First-principles data

crystal; symmetry; case; functional; remark; formation energy E_f [eV]
TiVSi4; C2/m; neutral Si vacancy (next to 4 Si, 1 Ti and 3 V), 36-atom cell, from the pure elements; hybrid DFT (HSE06); doubtful: it includes the strain energy of another functional's geometry; 0.06
SnZn2Mg3; P4/mmm, tetragonal; point defect Zn_Sn⁰, 54-atom supercell, elemental reference states; PET-MAD-S 1.6 (machine-learned potential); -; 0.15
SnCdAg2S2Se2; C2, monoclinic; point defect V_Ag⁰, 32-atom supercell, elemental reference states; DFT (PBEsol); -; 0.74
Sn2CuAg5; Fmm2, orthorhombic; point defect V_Ag⁰ (site 2 of 5), 32-atom supercell, elemental reference states; r²SCAN+SOC; doubtful: it includes the strain energy of another functional's geometry; 0.38
Nb5TaAs2P4; P1, triclinic; point defect V_P⁰ (site 3 of 4), 48-atom supercell, elemental reference states; MACE-MPA-0+D3(BJ) (machine-learned potential); -; 3.98
Zn6SSe5; Pmm2, orthorhombic; point defect V_Se⁰ (site 1 of 3), 24-atom supercell, elemental reference states; DFT (LDA); doubtful: it includes the strain energy of another functional's geometry; 4.09
SnGe7SeTe7; P1; neutral Se-on-Te antisite (site 6 of 7), 32-atom cell, from the pure elements; MACE-MPA-0 (machine-learned potential); -; -0.12
CaSrBa2; P4mm, tetragonal; point defect Ba_Ca⁰, 32-atom supercell, elemental reference states; r²SCAN+SOC; doubtful: it includes the strain energy of another functional's geometry; 0.05
AlB7P6As2; P3m1, trigonal; point defect B_i⁰, 48-atom supercell, elemental reference states; DFT (PBEsol); -; 0.37
HfZrCGe; P-6m2; neutral Hf vacancy, 32-atom cell, from the pure elements; hybrid DFT (HSE06); doubtful: it includes the strain energy of another functional's geometry; 4.81
VHfSi2O7; C2, monoclinic; point defect v_O⁰ (site 2 of 4), 33-atom supercell, elemental reference states; DFT (PBEsol); -; 5.57
FeY4Ge8; Pmm2, orthorhombic; point defect V_Ge⁰ (site 4 of 8), 26-atom supercell, elemental reference states; PET-OMat-S (machine-learned potential); -; 1.55
AlIn3Sc2N6; Pmm2, orthorhombic; point defect Sc_In⁰ (site 3 of 3), 48-atom supercell, elemental reference states; DFT (r2SCAN); -; -4.78
NbTiCN; P4mm, tetragonal; point defect V_Nb⁰ (next to 1 C and 5 N), 32-atom supercell, elemental reference states; DFT (r2SCAN); -; 2.39
Zn4Cd4S7Te; Pm, monoclinic; point defect V_Zn⁰ (site 2 of 4), 32-atom supercell, elemental reference states; r²SCAN+D3(BJ); -; 3.36
La2FeGe4; Amm2; neutral Ge vacancy (site 1 of 4), 35-atom cell, from the pure elements; hybrid DFT (HSE06); doubtful: it includes the strain energy of another functional's geometry; 1.44
Ir4ScY3; P4/mmm, tetragonal; point defect Ir_Sc⁰, 32-atom supercell, elemental reference states; hybrid DFT (HSE06); doubtful: it includes the strain energy of another functional's geometry; 4.19
NbWTe4; P-3m1; neutral Te vacancy (site 4 of 4), 48-atom cell, from the pure elements; DFT (LDA); doubtful: it includes the strain energy of another functional's geometry; 2.04
SnIrRuTi; I-4m2, tetragonal; point defect Ru_Sn⁰, 32-atom supercell, elemental reference states; r²SCAN+SOC; -; 1.19
PbSrTeO6; P312, trigonal; point defect Sr_i⁰, 27-atom supercell, elemental reference states; hybrid DFT (HSE06); doubtful: it includes the strain energy of another functional's geometry; -3.08
Rh4Sc5La; P4/mmm, tetragonal; point defect Sc_Rh⁰ (site 2 of 2), 40-atom supercell, elemental reference states; PET-OMat-S (machine-learned potential); -; 2.94
Y6Te3Se2; C2/m, monoclinic; point defect V_Se⁰, 33-atom supercell, elemental reference states; hybrid DFT (HSE06); doubtful: it includes the strain energy of another functional's geometry; 4.52
CuPd7; Fm-3m, cubic; point defect V_Cu⁰, 32-site supercell, μ_Pd at the Pd-rich limit; DFT (r2SCAN); doubtful; 1.04
Y8As3PS3; R-3m, rhombohedral; point defect H_i⁰, 30-atom supercell, elemental reference states; BLYP; doubtful: it includes the strain energy of another functional's geometry; -0.57